Computed values

near-interfacial V_N in an amorphous Al2O3/Si3N4 bilayer, both layers amorphous, interface 2, depth 4.1 Å into a-Si3N4, 2 silicon neighbors by HSE06 (remark: one site in one model; a metastable level; the glass itself may hold the carrier; its rebonding leaves an atom further out short of a bond; this method missed its lab check) -> vertical CTL (+2 → +1) referenced to the VBM of a-Si3N4 1.51 eV, reorganization energy in the final charge state, q = +2 → +1 1.47 eV, mass-weighted distortion ΔQ (+2/+1) 3.0 amu^½ Å